monoclinic Na2CeUCl8 [P2/m, monoclinic] by r²SCAN+U => field gradient Vzz (Na) 0.43 ×10²¹ V/m², field gradient's asymmetry (Na) 0.82, quadrupole coupling size (Na) 1.07 MHz, highest NQR line (Na) 0.592 MHz
monoclinic Li5ThO5 [C2/m, monoclinic] by DFT-r2SCAN => field gradient Vzz (Th) 65.9 ×10²¹ V/m², field gradient's asymmetry (Th) 0.30, quadrupole coupling size (Th) 4957 MHz, highest NQR line (Th) 1462 MHz
monoclinic NaTe6 [C2/c, monoclinic] by r²SCAN+rVV10 => field gradient Vzz (Na) -0.46 ×10²¹ V/m², field gradient's asymmetry (Na) 0.11, quadrupole coupling size (Na) 1.17 MHz, highest NQR line (Na) 0.585 MHz
hexagonal LaIn2 [P6/mmm, hexagonal] by DFT-r2SCAN => field gradient Vzz (La) -2.34 ×10²¹ V/m², field gradient's asymmetry (La) 0.00, quadrupole coupling size (La) 11.7 MHz, highest NQR line (La) 2.50 MHz, field gradient Vzz (In) 3.79 ×10²¹ V/m², field gradient's asymmetry (In) 0.00
Rb3VO(CO3)(O2)2 [Cm] by DFT-r2SCAN => field gradient Vzz (V) 4.85 ×10²¹ V/m², field gradient's asymmetry (V) 0.52, quadrupole coupling size (V) 6.10 MHz, highest NQR line (V) 1.27 MHz, field gradient Vzz (C) 2.84 ×10²¹ V/m², field gradient's asymmetry (C) 0.43
monoclinic SrCuScSe3 [P21/m, monoclinic] by DFT-r2SCAN => field gradient Vzz (Sr) 1.97 ×10²¹ V/m², field gradient's asymmetry (Sr) 0.04, quadrupole coupling size (Sr) 14.6 MHz, highest NQR line (Sr) 2.42 MHz, field gradient Vzz (Cu) 1.15 ×10²¹ V/m², field gradient's asymmetry (Cu) 0.43
langasite-type CNGS by DFT-r2SCAN => field gradient Vzz (Si) -2.93 ×10²¹ V/m², field gradient's asymmetry (Si) 0.00
SrSnB12 [Fm-3m] by DFT-r2SCAN => field gradient Vzz (Sr) 0.00 ×10²¹ V/m², field gradient Vzz (Sn) 0.00 ×10²¹ V/m², field gradient Vzz (B) -1.22 ×10²¹ V/m², field gradient's asymmetry (B) 0.07, quadrupole coupling size (B) 1.19 MHz, highest NQR line (B) 0.597 MHz
orthorhombic rubidium beryllium phosphate [Pna21, orthorhombic] by DFT-r2SCAN => field gradient Vzz (Rb) 4.29 ×10²¹ V/m², field gradient's asymmetry (Rb) 0.61, quadrupole coupling size (Rb) 13.9 MHz, highest NQR line (Rb) 7.34 MHz, field gradient Vzz (Be) 0.082 ×10²¹ V/m², field gradient's asymmetry (Be) 0.78
orthorhombic CaSbO2Cl [Cmcm, orthorhombic] by DFT-r2SCAN => field gradient Vzz (Cl) -0.97 ×10²¹ V/m², field gradient's asymmetry (Cl) 0.46, quadrupole coupling size (Cl) 1.91 MHz, highest NQR line (Cl) 0.988 MHz
monoclinic La2AlGe2 [C2/m, monoclinic] by DFT-r2SCAN => field gradient Vzz (Al) -1.36 ×10²¹ V/m², field gradient's asymmetry (Al) 0.59, quadrupole coupling size (Al) 4.83 MHz, highest NQR line (Al) 1.37 MHz
monoclinic Sr2Rh2Sn [C2/c, monoclinic] by DFT-r2SCAN => field gradient Vzz (Sn) -9.37 ×10²¹ V/m², field gradient's asymmetry (Sn) 0.15
orthorhombic Mg2Pt5Sb [Pbam, orthorhombic] by DFT-r2SCAN => field gradient Vzz (Mg) -0.78 ×10²¹ V/m², field gradient's asymmetry (Mg) 0.99, quadrupole coupling size (Mg) 3.75 MHz, highest NQR line (Mg) 0.992 MHz, field gradient Vzz (Sb) 7.73 ×10²¹ V/m², field gradient's asymmetry (Sb) 0.15
cubic Sr4Ta3VO12 [Im-3m, cubic] by r²SCAN+U => field gradient Vzz (Sr) -1.95 ×10²¹ V/m², field gradient's asymmetry (Sr) 0.00, quadrupole coupling size (Sr) 14.3 MHz, highest NQR line (Sr) 2.39 MHz, field gradient Vzz (Ta) -23.7 ×10²¹ V/m², field gradient's asymmetry (Ta) 0.00
trigonal PdPt3In2Te6 [P-3m1, trigonal] by r²SCAN+rVV10 => field gradient Vzz (Pd) 1.69 ×10²¹ V/m², field gradient's asymmetry (Pd) 0.00, quadrupole coupling size (Pd) 26.9 MHz, highest NQR line (Pd) 8.07 MHz, field gradient Vzz (In) -3.08 ×10²¹ V/m², field gradient's asymmetry (In) 0.00
tetragonal Pd12ZnAl3 [P4/mmm, tetragonal] by DFT-r2SCAN => field gradient Vzz (Zn) 0.47 ×10²¹ V/m², field gradient's asymmetry (Zn) 0.00, quadrupole coupling size (Zn) 1.40 MHz, highest NQR line (Zn) 0.420 MHz
Ca5GeSe6 [C2/m] by r²SCAN+rVV10 => field gradient Vzz (Ge) -0.144 ×10²¹ V/m², field gradient's asymmetry (Ge) 0.21, quadrupole coupling size (Ge) 0.683 MHz, highest NQR line (Ge) 0.113 MHz
orthorhombic NbPt4 [Imma, orthorhombic] by DFT-r2SCAN => field gradient Vzz (Nb) 4.23 ×10²¹ V/m², field gradient's asymmetry (Nb) 0.11, quadrupole coupling size (Nb) 32.7 MHz, highest NQR line (Nb) 5.45 MHz
monoclinic TiSnF6 [C2/m, monoclinic] by DFT-r2SCAN => field gradient Vzz (Ti) -0.21 ×10²¹ V/m², field gradient's asymmetry (Ti) 0.05, quadrupole coupling size (Ti) 1.26 MHz, highest NQR line (Ti) 0.271 MHz, field gradient Vzz (Sn) 0.95 ×10²¹ V/m², field gradient's asymmetry (Sn) 0.36
monoclinic La4NiPt2 [C2/m, monoclinic] by DFT-r2SCAN => field gradient Vzz (Ni) -8.57 ×10²¹ V/m², field gradient's asymmetry (Ni) 0.62, quadrupole coupling size (Ni) 33.6 MHz, highest NQR line (Ni) 17.8 MHz
tetragonal Ca5Au2Sb [I4/mcm, tetragonal] by DFT-r2SCAN => field gradient Vzz (Sb) 0.76 ×10²¹ V/m², field gradient's asymmetry (Sb) 0.00, quadrupole coupling size (Sb) 9.94 MHz, highest NQR line (Sb) 2.98 MHz
orthorhombic La2NiGa3 [Fmmm, orthorhombic] by DFT-r2SCAN => field gradient Vzz (Ni) 5.85 ×10²¹ V/m², field gradient's asymmetry (Ni) 0.06, quadrupole coupling size (Ni) 22.9 MHz, highest NQR line (Ni) 11.5 MHz
rhombohedral Ni3AuP8 [R-3, rhombohedral] by DFT-r2SCAN => field gradient Vzz (Ni) -2.14 ×10²¹ V/m², field gradient's asymmetry (Ni) 0.32, quadrupole coupling size (Ni) 8.38 MHz, highest NQR line (Ni) 4.26 MHz
triclinic Mg2Pd6BP [P-1, triclinic] by DFT-r2SCAN => field gradient Vzz (Mg) -1.21 ×10²¹ V/m², field gradient's asymmetry (Mg) 0.31, quadrupole coupling size (Mg) 5.81 MHz, highest NQR line (Mg) 1.71 MHz, field gradient Vzz (B) 0.33 ×10²¹ V/m², field gradient's asymmetry (B) 0.31